At the r²SCAN level, the Ru_Cu–S_Cu defect pair in Cu (copper) (Fm3̄m, cubic) (108-site supercell, pair separation 4.48 Å, lattice-site separation 4.37 Å, 2 common host neighbors) shows a change in relaxation volume upon pair formation of -0.5 Å³, a largest displacement among the host lattice atoms of 0.05 angstrom, a partial charge on ruthenium from Bader analysis of -0.25 e, a shortest Ru-Cu interatomic distance of 2.55 angstrom, an off-center displacement of Ru of 0.01 angstrom and a partial charge on sulfur from Bader analysis of -0.75 e.